Within r²SCAN, SnCu2Ag [P-6m2] (biaxially strained by +1.6% in the (0001) plane) is found to have a mean atomic volume of 18.1 Å3/atom.